Calculated properties

CuCo$_2$O$_4$ (copper cobaltite) (I4$_1$/amd, #141); DFT-HSE06; calculated E$_g$ 2.8 eV [observed: CuCo2O4 (spinel, Fd-3m): optical gap 1.38 eV (powder, direct transition, 32 nm crystallites, diffuse reflectance)]
In$_2$SiTe$_5$ (C222$_1$, #20); r2SCAN+rVV10; calculated E$_g$ 0.7 eV
Cs$_2$BiCu$_3$S$_4$ (C2/m, #12); r2SCANh; calculated E$_g$ 1.7 eV
MnGaAlTe$_4$ (Pmn2$_1$, #31); DFT-HSE06; calculated E$_g$ 1.3 eV
CaCuP$_4$O$_{12}$ (C2/c, #15); DFT-HSE06; calculated E$_g$ 4.2 eV
Sn$_2$TaO$_6$ (C2/c, #15); r2SCAN+rVV10; calculated E$_g$ 1.6 eV
LiFe$_2$Pd$_3$Al$_6$ (C2/m, #12); DFT-r2SCAN; calculated E$_g$ 0.0 eV
BaZrO2 (P4mm); DFT-r2SCAN; calculated E$_g$ 0.0 eV
Ho$_2$Fe$_2$Ge$_2$C (C2/m, #12); DFT-r2SCAN (remark: 4f levels left out); calculated E$_g$ 0.0 eV
TeS$_2$ (tellurium disulfide) (P2$_1$2$_1$2, #18); DFT-HSE06; calculated E$_g$ 1.8 eV
YBi$_2$SbTe$_6$ (R3m, #160); r2SCAN+rVV10; calculated E$_g$ 0.7 eV
hexagonal FeInO$_3$ (P6$_3$/mmc, #194); DFT-HSE06; calculated E$_g$ 3.1 eV